Calculations on Li6SnWS8 (P-42m) with PBEsol yield a heat of formation of -0.83 eV atom⁻¹. With r2SCAN, we obtain for CdZn3SeTe3 (P3m1) a θ_D^el of 211.9 K.